{"compound": "Cs₂SrMnI₅Br", "space_group": "I4mm", "method": "LDA", "remark": "doubtful: it includes the strain energy of another functional's geometry", "mixing energy relative to Cs₂SrMnBr₆ and Cs₂SrMnI₆ in the Fm-3m structure [meV/atom]": 2.343}
{"compound": "Cs₂SrMnI₄Br₂", "space_group": "I4/mmm", "method": "HSEsol", "remark": "doubtful: the cell and its end members may not have kept one structure", "mixing energy relative to Cs₂SrMnBr₆ and Cs₂SrMnI₆ in the Fm-3m structure [meV/atom]": 1.351}